Simulation summary

crystal; symmetry; system; functional; ΔE vs. the undeformed cell [meV/atom]; mean in-plane normal stress in the tension-positive convention [GPa]
MoWNb₂S₈; P3m1; +3% (0001) biaxial strain; r2SCAN+D3(BJ); 26.69; 7.513